Relaxed structures from a DFT study of the etch step *TaOF + *F → TaOF2(g) (the Ta is an adatom, and takes F from the terrace) on Ta(110) with 7.3 F per nm² on its terrace

They can include metastable forms and reference structures, such as a clean host or a free molecule. Learned potentials proposed many of the starting structures, and made any amorphous part.

A slab (F10OTa65), relaxed in r2SCAN+rVV10 with the first 32 atoms held:
76
Lattice="11.4097 0 0 -3.8032 10.7572 0 0 0 22.5" pbc="T T F"
Ta 0.951 1.345 6
Ta 3.803 1.345 6
Ta 6.656 1.345 6
Ta 9.508 1.345 6
Ta 0 4.034 6
Ta 2.852 4.034 6
Ta 5.705 4.034 6
Ta 8.557 4.034 6
Ta -0.951 6.723 6
Ta 1.902 6.723 6
Ta 4.754 6.723 6
Ta 7.606 6.723 6
Ta -1.902 9.412 6
Ta 0.951 9.412 6
Ta 3.803 9.412 6
Ta 6.656 9.412 6
Ta 0 0 8.329
Ta 2.852 0 8.329
Ta 5.705 0 8.329
Ta 8.557 0 8.329
Ta -0.951 2.689 8.329
Ta 1.902 2.689 8.329
Ta 4.754 2.689 8.329
Ta 7.606 2.689 8.329
Ta -1.902 5.379 8.329
Ta 0.951 5.379 8.329
Ta 3.803 5.379 8.329
Ta 6.656 5.379 8.329
Ta -2.852 8.068 8.329
Ta 0 8.068 8.329
Ta 2.852 8.068 8.329
Ta 5.705 8.068 8.329
Ta 0.944 1.32 10.635
Ta 6.637 1.389 10.635
Ta -0.02 3.993 10.592
Ta 5.701 4.075 10.624
Ta 1.887 6.698 10.623
Ta 4.76 6.757 10.612
Ta -1.924 9.382 10.628
Ta 6.635 9.42 10.649
Ta 3.807 9.495 10.58
Ta 3.797 1.361 10.692
Ta 9.483 1.358 10.662
Ta 2.864 4.022 10.683
Ta 8.544 4.043 10.663
Ta -0.946 6.691 10.669
Ta 7.597 6.722 10.66
Ta 0.929 9.428 10.708
Ta 2.938 8.264 12.708
Ta -0.936 2.702 12.927
Ta 7.547 2.743 12.946
Ta 4.769 2.829 12.933
Ta 0.949 5.225 12.882
Ta -1.856 5.325 12.95
Ta 3.823 5.521 12.94
Ta 8.535 8.06 12.925
Ta -0.964 10.599 12.894
Ta 7.609 10.731 12.928
Ta 5.702 0.131 12.982
Ta 8.495 0.072 12.963
Ta 1.893 2.52 12.971
Ta 6.606 5.426 12.952
Ta 0.063 7.815 13.008
Ta 5.689 8.134 12.962
F 9.005 1.823 14.314
F 8.036 4.502 14.329
F -1.614 7.11 14.349
F 7.069 7.145 14.342
F 6.113 9.888 14.337
F 0.33 1.643 14.365
O 2.384 5.297 14.442
F -2.494 9.748 14.355
F 3.362 2.571 14.478
F 0.406 10.622 14.462
Ta 2.097 7.137 14.919
F 1.837 8.12 16.503

A slab (F10OTa65), relaxed in r2SCAN+rVV10 with the first 32 atoms held:
76
Lattice="11.4097 0 0 -3.8032 10.7572 0 0 0 22.5" pbc="T T F"
Ta 0.951 1.345 6
Ta 3.803 1.345 6
Ta 6.656 1.345 6
Ta 9.508 1.345 6
Ta 0 4.034 6
Ta 2.852 4.034 6
Ta 5.705 4.034 6
Ta 8.557 4.034 6
Ta -0.951 6.723 6
Ta 1.902 6.723 6
Ta 4.754 6.723 6
Ta 7.606 6.723 6
Ta -1.902 9.412 6
Ta 0.951 9.412 6
Ta 3.803 9.412 6
Ta 6.656 9.412 6
Ta 0 0 8.329
Ta 2.852 0 8.329
Ta 5.705 0 8.329
Ta 8.557 0 8.329
Ta -0.951 2.689 8.329
Ta 1.902 2.689 8.329
Ta 4.754 2.689 8.329
Ta 7.606 2.689 8.329
Ta -1.902 5.379 8.329
Ta 0.951 5.379 8.329
Ta 3.803 5.379 8.329
Ta 6.656 5.379 8.329
Ta -2.852 8.068 8.329
Ta 0 8.068 8.329
Ta 2.852 8.068 8.329
Ta 5.705 8.068 8.329
Ta 6.65 1.408 10.604
Ta 9.5 1.362 10.648
Ta -0.037 3.973 10.567
Ta 2.87 4.001 10.649
Ta 5.7 4.087 10.61
Ta -0.967 6.69 10.631
Ta 1.903 6.756 10.63
Ta 4.738 6.775 10.633
Ta -1.91 9.38 10.61
Ta 3.788 9.475 10.647
Ta 0.951 1.305 10.657
Ta 3.793 1.344 10.71
Ta 8.533 4.05 10.663
Ta 7.581 6.74 10.674
Ta 0.943 9.425 10.734
Ta 6.635 9.429 10.652
Ta 0.908 5.135 12.701
Ta 5.709 0.262 12.921
Ta -0.94 2.689 12.939
Ta 7.534 2.768 12.944
Ta -1.868 5.323 12.949
Ta 3.778 5.549 12.89
Ta -2.838 8.103 12.927
Ta 5.681 8.119 12.934
Ta -0.977 10.55 12.901
Ta 8.52 0.078 12.95
Ta 1.876 2.554 13.002
Ta 4.73 2.89 12.964
Ta 6.588 5.425 12.951
Ta 0.024 7.825 13.018
Ta 2.86 8.181 13.006
Ta -3.779 10.713 12.951
F 8.952 1.834 14.325
F 8.012 4.514 14.33
F 7.085 7.177 14.293
F 6.053 9.835 14.343
F 3.19 9.986 14.334
F 0.282 1.604 14.381
F -1.675 7.009 14.368
F 0.439 10.666 14.41
F 3.37 2.467 14.495
O 1.434 7.912 14.568
Ta 1.913 6.102 14.946
F 2.118 5.044 16.49

A slab (F10OTa65), relaxed in r2SCAN+rVV10 with the first 32 atoms held:
76
Lattice="11.4097 0 0 -3.8032 10.7572 0 0 0 22.5" pbc="T T F"
Ta 0.951 1.345 6
Ta 3.803 1.345 6
Ta 6.656 1.345 6
Ta 9.508 1.345 6
Ta 0 4.034 6
Ta 2.852 4.034 6
Ta 5.705 4.034 6
Ta 8.557 4.034 6
Ta -0.951 6.723 6
Ta 1.902 6.723 6
Ta 4.754 6.723 6
Ta 7.606 6.723 6
Ta -1.902 9.412 6
Ta 0.951 9.412 6
Ta 3.803 9.412 6
Ta 6.656 9.412 6
Ta 0 0 8.329
Ta 2.852 0 8.329
Ta 5.705 0 8.329
Ta 8.557 0 8.329
Ta -0.951 2.689 8.329
Ta 1.902 2.689 8.329
Ta 4.754 2.689 8.329
Ta 7.606 2.689 8.329
Ta -1.902 5.379 8.329
Ta 0.951 5.379 8.329
Ta 3.803 5.379 8.329
Ta 6.656 5.379 8.329
Ta -2.852 8.068 8.329
Ta 0 8.068 8.329
Ta 2.852 8.068 8.329
Ta 5.705 8.068 8.329
Ta -0.039 3.978 10.576
Ta 5.696 4.088 10.612
Ta -0.97 6.689 10.642
Ta 1.9 6.758 10.626
Ta 4.747 6.779 10.625
Ta -1.908 9.384 10.606
Ta 6.643 9.426 10.648
Ta 3.788 9.472 10.619
Ta 0.953 1.312 10.654
Ta 3.795 1.344 10.725
Ta 6.642 1.393 10.652
Ta 9.49 1.361 10.664
Ta 2.859 4.01 10.658
Ta 8.535 4.055 10.651
Ta 7.583 6.743 10.67
Ta 0.944 9.412 10.707
Ta 0.877 5.162 12.726
Ta 8.519 0.036 12.935
Ta 10.441 2.705 12.95
Ta 4.708 2.912 12.942
Ta 6.569 5.46 12.945
Ta 3.752 5.561 12.881
Ta -2.836 8.108 12.923
Ta 5.664 8.149 12.94
Ta -0.978 10.543 12.897
Ta -3.75 10.719 12.938
Ta 5.749 0.128 12.964
Ta 1.873 2.588 12.991
Ta 7.564 2.769 12.955
Ta 9.512 5.318 12.961
Ta 0.03 7.864 13.017
Ta 2.867 8.204 12.953
F 8.939 1.748 14.318
F 6.056 1.903 14.335
F 7.076 7.192 14.292
F 6.127 9.898 14.329
F 0.286 1.625 14.359
F 7.935 4.525 14.354
F -1.678 7.008 14.364
F 0.437 10.614 14.416
F 3.337 2.43 14.477
O 1.477 7.978 14.552
Ta 1.923 6.168 14.955
F 2.19 5.12 16.498

A slab (F8Ta64), relaxed in r2SCAN+rVV10 with the first 32 atoms held:
72
Lattice="11.4097 0 0 -3.8032 10.7572 0 0 0 22.5" pbc="T T F"
Ta 0.951 1.345 6
Ta 3.803 1.345 6
Ta 6.656 1.345 6
Ta 9.508 1.345 6
Ta 0 4.034 6
Ta 2.852 4.034 6
Ta 5.705 4.034 6
Ta 8.557 4.034 6
Ta -0.951 6.723 6
Ta 1.902 6.723 6
Ta 4.754 6.723 6
Ta 7.606 6.723 6
Ta -1.902 9.412 6
Ta 0.951 9.412 6
Ta 3.803 9.412 6
Ta 6.656 9.412 6
Ta 0 0 8.329
Ta 2.852 0 8.329
Ta 5.705 0 8.329
Ta 8.557 0 8.329
Ta -0.951 2.689 8.329
Ta 1.902 2.689 8.329
Ta 4.754 2.689 8.329
Ta 7.606 2.689 8.329
Ta -1.902 5.379 8.329
Ta 0.951 5.379 8.329
Ta 3.803 5.379 8.329
Ta 6.656 5.379 8.329
Ta -2.852 8.068 8.329
Ta 0 8.068 8.329
Ta 2.852 8.068 8.329
Ta 5.705 8.068 8.329
Ta -0.022 4.044 10.63
Ta 2.827 4.043 10.635
Ta 5.667 4.057 10.63
Ta -0.944 6.715 10.63
Ta 1.896 6.728 10.641
Ta 4.74 6.734 10.635
Ta -1.897 9.405 10.613
Ta 3.794 9.432 10.637
Ta 0.943 1.349 10.663
Ta 3.788 1.363 10.677
Ta 6.639 1.372 10.654
Ta 9.488 1.364 10.67
Ta 8.529 4.046 10.67
Ta 7.592 6.727 10.669
Ta 0.958 9.413 10.664
Ta 6.653 9.414 10.658
Ta 8.524 0.022 12.925
Ta 1.814 2.726 12.926
Ta 7.511 2.731 12.945
Ta 10.414 2.736 12.919
Ta 4.628 2.794 12.94
Ta -1.87 5.345 12.905
Ta 0.904 5.382 12.878
Ta 3.725 5.417 12.86
Ta 6.516 5.44 12.931
Ta 0.032 8.03 12.919
Ta -2.772 8.055 12.896
Ta 2.897 8.083 12.855
Ta 5.658 8.127 12.921
Ta -3.706 10.687 12.907
Ta -0.962 10.701 12.905
Ta 2.001 10.755 12.916
F 3.179 1.641 14.266
F 0.288 1.659 14.293
F 8.941 1.75 14.292
F 5.934 1.77 14.325
F 7.947 4.558 14.298
F 7.149 7.199 14.261
F 0.482 9.842 14.289
F 6.153 9.872 14.298

A slab (F10OTa65), relaxed in r2SCAN+rVV10 with the first 32 atoms held:
76
Lattice="11.4097 0 0 -3.8032 10.7572 0 0 0 22.5" pbc="T T F"
Ta 0.951 1.345 6
Ta 3.803 1.345 6
Ta 6.656 1.345 6
Ta 9.508 1.345 6
Ta 0 4.034 6
Ta 2.852 4.034 6
Ta 5.705 4.034 6
Ta 8.557 4.034 6
Ta -0.951 6.723 6
Ta 1.902 6.723 6
Ta 4.754 6.723 6
Ta 7.606 6.723 6
Ta -1.902 9.412 6
Ta 0.951 9.412 6
Ta 3.803 9.412 6
Ta 6.656 9.412 6
Ta 0 0 8.329
Ta 2.852 0 8.329
Ta 5.705 0 8.329
Ta 8.557 0 8.329
Ta -0.951 2.689 8.329
Ta 1.902 2.689 8.329
Ta 4.754 2.689 8.329
Ta 7.606 2.689 8.329
Ta -1.902 5.379 8.329
Ta 0.951 5.379 8.329
Ta 3.803 5.379 8.329
Ta 6.656 5.379 8.329
Ta -2.852 8.068 8.329
Ta 0 8.068 8.329
Ta 2.852 8.068 8.329
Ta 5.705 8.068 8.329
Ta 3.754 1.327 10.619
Ta 6.61 1.344 10.639
Ta 9.455 1.34 10.625
Ta 0.897 1.35 10.622
Ta 5.691 4.007 10.621
Ta -0.934 6.732 10.646
Ta 1.929 6.743 10.642
Ta 4.777 6.741 10.607
Ta 7.646 6.771 10.562
Ta 0 4.042 10.699
Ta 2.836 4.034 10.706
Ta 8.566 4.028 10.688
Ta -1.924 9.429 10.664
Ta 0.94 9.432 10.655
Ta 3.788 9.425 10.656
Ta 6.625 9.437 10.668
Ta 6.796 5.488 12.734
Ta 5.61 0.041 12.944
Ta 8.47 0.026 12.933
Ta 2.754 0.051 12.944
Ta 11.324 0.057 12.939
Ta 4.664 2.624 12.882
Ta 10.344 2.647 12.922
Ta 1.109 5.443 12.92
Ta 2.916 8.03 12.928
Ta 0.012 8.064 12.92
Ta 5.699 8.052 12.934
Ta 8.533 8.056 12.924
Ta 1.721 2.631 12.959
Ta -1.813 5.448 12.995
Ta 4.006 5.419 12.957
Ta 7.496 2.614 13.067
F -2.536 9.744 14.3
F 3.175 9.739 14.307
F 6.03 9.729 14.304
F 0.333 9.774 14.304
F -1.451 7.238 14.358
F 1.368 7.225 14.363
F -1.272 4.05 14.48
F 1.487 4.083 14.462
O 4.249 4.061 14.496
Ta 6.062 4.296 15.011
F 7.544 2.952 15.184
F 6.475 5.31 16.545

A slab (F10OTa65), relaxed in r2SCAN+rVV10 with the first 32 atoms held:
76
Lattice="11.4097 0 0 -3.8032 10.7572 0 0 0 22.5" pbc="T T F"
Ta 0.951 1.345 6
Ta 3.803 1.345 6
Ta 6.656 1.345 6
Ta 9.508 1.345 6
Ta 0 4.034 6
Ta 2.852 4.034 6
Ta 5.705 4.034 6
Ta 8.557 4.034 6
Ta -0.951 6.723 6
Ta 1.902 6.723 6
Ta 4.754 6.723 6
Ta 7.606 6.723 6
Ta -1.902 9.412 6
Ta 0.951 9.412 6
Ta 3.803 9.412 6
Ta 6.656 9.412 6
Ta 0 0 8.329
Ta 2.852 0 8.329
Ta 5.705 0 8.329
Ta 8.557 0 8.329
Ta -0.951 2.689 8.329
Ta 1.902 2.689 8.329
Ta 4.754 2.689 8.329
Ta 7.606 2.689 8.329
Ta -1.902 5.379 8.329
Ta 0.951 5.379 8.329
Ta 3.803 5.379 8.329
Ta 6.656 5.379 8.329
Ta -2.852 8.068 8.329
Ta 0 8.068 8.329
Ta 2.852 8.068 8.329
Ta 5.705 8.068 8.329
Ta 0.959 1.301 10.608
Ta 9.51 1.345 10.624
Ta 6.656 1.378 10.63
Ta -0.945 6.694 10.618
Ta 1.886 6.697 10.607
Ta 4.764 6.748 10.611
Ta 7.606 6.716 10.647
Ta 3.826 9.496 10.561
Ta 3.812 1.35 10.703
Ta 0.009 3.987 10.655
Ta 2.875 4.02 10.722
Ta 8.573 4.022 10.675
Ta 5.721 4.063 10.654
Ta -1.919 9.374 10.657
Ta 0.926 9.434 10.692
Ta 6.659 9.399 10.665
Ta 2.888 8.238 12.678
Ta 8.547 0.044 12.9
Ta 11.386 0.002 12.941
Ta 1.952 2.457 12.933
Ta -0.901 2.612 12.919
Ta 0.943 5.328 12.947
Ta -1.858 5.4 12.917
Ta 6.589 5.444 12.943
Ta 8.533 8.008 12.931
Ta 5.738 0.13 12.976
Ta 7.686 2.622 12.957
Ta 4.833 2.813 12.957
Ta 3.786 5.599 12.986
Ta -0.013 7.912 12.992
Ta 5.651 8.076 12.969
Ta -1.006 10.648 12.983
F 0.59 3.555 14.255
F 9.178 3.719 14.277
F 6.425 3.757 14.344
F 8.146 6.22 14.345
F 6.125 9.735 14.31
F -2.53 9.642 14.372
F 4.255 0.067 14.483
F 3.391 2.786 14.466
O 2.456 5.477 14.558
Ta 2.042 7.276 14.995
F 0.226 8.146 15.13
F 2.822 8.053 16.527

A slab (F10OTa65), relaxed in r2SCAN+rVV10 with the first 32 atoms held:
76
Lattice="11.4097 0 0 -3.8032 10.7572 0 0 0 22.5" pbc="T T F"
Ta 0.951 1.345 6
Ta 3.803 1.345 6
Ta 6.656 1.345 6
Ta 9.508 1.345 6
Ta 0 4.034 6
Ta 2.852 4.034 6
Ta 5.705 4.034 6
Ta 8.557 4.034 6
Ta -0.951 6.723 6
Ta 1.902 6.723 6
Ta 4.754 6.723 6
Ta 7.606 6.723 6
Ta -1.902 9.412 6
Ta 0.951 9.412 6
Ta 3.803 9.412 6
Ta 6.656 9.412 6
Ta 0 0 8.329
Ta 2.852 0 8.329
Ta 5.705 0 8.329
Ta 8.557 0 8.329
Ta -0.951 2.689 8.329
Ta 1.902 2.689 8.329
Ta 4.754 2.689 8.329
Ta 7.606 2.689 8.329
Ta -1.902 5.379 8.329
Ta 0.951 5.379 8.329
Ta 3.803 5.379 8.329
Ta 6.656 5.379 8.329
Ta -2.852 8.068 8.329
Ta 0 8.068 8.329
Ta 2.852 8.068 8.329
Ta 5.705 8.068 8.329
Ta 0.961 1.305 10.61
Ta 9.519 1.343 10.619
Ta -0.961 6.694 10.627
Ta 1.879 6.697 10.606
Ta 4.768 6.749 10.603
Ta 7.603 6.714 10.616
Ta 3.838 9.487 10.556
Ta 3.819 1.345 10.698
Ta 6.655 1.374 10.659
Ta 0.002 3.99 10.651
Ta 2.875 4.025 10.725
Ta 8.567 4.035 10.655
Ta 5.725 4.065 10.662
Ta -1.918 9.37 10.663
Ta 0.921 9.427 10.699
Ta 6.665 9.398 10.668
Ta 2.903 8.232 12.664
Ta 8.58 0.024 12.909
Ta 11.38 0.017 12.941
Ta 1.924 2.482 12.93
Ta -0.908 2.623 12.919
Ta 4.781 2.802 12.926
Ta 0.917 5.352 12.941
Ta 6.657 5.427 12.933
Ta 9.48 5.411 12.932
Ta 8.517 7.987 12.901
Ta 5.728 0.099 13.019
Ta 7.659 2.653 12.957
Ta 3.802 5.602 12.971
Ta -0.04 7.914 13.032
Ta 5.706 8.056 12.98
Ta -0.981 10.684 12.974
F 0.553 3.586 14.251
F 6.351 3.728 14.337
F 9.183 3.717 14.314
F -2.497 9.635 14.318
F 6.136 9.735 14.335
F 7.277 0.983 14.413
F 4.24 0.124 14.526
F 3.365 2.835 14.454
O 2.462 5.468 14.521
Ta 2.047 7.266 14.976
F 0.263 8.207 15.128
F 2.801 8.022 16.532
